Calculated properties

Formula  Symmetry  Functional  Remark  Result
TiMoPt2  P21/m  r2SCAN meta-GGA  -  largest atomic magnetic moment 0.49 Bohr magnetons; spontaneous magnetization 0.00 T; absolute DOS spin polarization at E<sub>F</sub> 0.00 %; energy of the lowest non-ferromagnetic order relative to the ferromagnetic state -18 meV per magnetic atom
Cr<sub>4</sub>Si<sub>3</sub>  C2/m  r2SCAN meta-GGA  -  largest atomic magnetic moment 2.87 Bohr magnetons; spontaneous magnetization 0.31 T; absolute DOS spin polarization at E<sub>F</sub> 21 %
VMoC  C2/m  r2SCAN meta-GGA  the magnetic order is undecided  largest atomic magnetic moment 0.32 Bohr magnetons; spontaneous magnetization 0.00 T; absolute DOS spin polarization at E<sub>F</sub> 0.00 %; energy of the lowest non-ferromagnetic order relative to the ferromagnetic state -3 meV per magnetic atom
CoScVS4  P4122  r2SCAN+rVV10  -  largest atomic magnetic moment 2.30 Bohr magnetons; spontaneous magnetization 0.09 T; absolute DOS spin polarization at E<sub>F</sub> 100 %; energy of the lowest non-ferromagnetic order relative to the ferromagnetic state -95 meV per magnetic atom